According to DFT (r2SCAN), monoclinic Co3Sc6As2P (C2) has a formation energy per atom of -0.9 eV/atom.

At the SevenNet-l3i5 (machine-learned potential) level, monoclinic Zn3HgCdS5 (Pm) shows a formation energy per atom of -0.6 eV/atom.

At the hybrid DFT (HSE06) level, monoclinic InAuMgCa (C2/m) (remark: doubtful: it includes the strain energy of another functional's geometry) shows a formation energy per atom of -0.5 eV/atom.

At the hybrid DFT (HSE06) level, Pb2CdS2Se (P1) shows a formation energy per atom of -0.6 eV/atom.

At the PET-OMAD-S (machine-learned potential) level, monoclinic Sc5GeSe2S3 (C2/m) shows a formation energy per atom of -1.7 eV/atom.

At the r2SCAN+D3(BJ) level, NbMoWSe6 (Cm) shows a formation energy per atom of -0.8 eV/atom.

At the DFT (PBEsol) level, tetragonal Zn11Sr (I4_1/amd) shows a formation energy per atom of -0.2 eV/atom.

At the SOGGA level, monoclinic Sn3ZrSe8 (P2/m) (remark: doubtful: it includes the strain energy of another functional's geometry) shows a formation energy per atom of -0.6 eV/atom.

According to SevenNet-l3i5 (machine-learned potential), monoclinic SnGeSSe (P2_1/m) (remark: doubtful: it includes the strain energy of another functional's geometry) has a formation energy per atom of -0.3 eV/atom.

At the DFT (LDA) level, rhombohedral Zn2HgMgS4 (R3m) (remark: doubtful: it includes the strain energy of another functional's geometry) shows a formation energy per atom of -0.8 eV/atom.

According to vdW-DF-cx, tetragonal InZnY2 (P4/mmm) (remark: doubtful: it includes the strain energy of another functional's geometry) has a formation energy per atom of -0.5 eV/atom.

At the PET-OMat-S (machine-learned potential) level, tetragonal VZr4N4 (I4/m) shows a formation energy per atom of -1.5 eV/atom.